formula, symmetry, system, method, density of states within about 0.4 eV of the Fermi energy [states/eV per atom]
Ta2V3Sn, P63/mmc, "neutral Ta_Sn defect, calculated in a cell of 36 atoms", BEEF-vdW, 1.022